r²SCAN+rVV10 gives C12H13ClN2O4 (P21) an avg. Bader vol. (C) of 9.8 Å3, an avg. Bader vol. (H) of 4.4 Å3, an avg. Bader vol. (O) of 17.3 Å3, an avg. Bader vol. (N) of 14.5 Å3 and an avg. Bader vol. (Cl) of 31.1 Å3.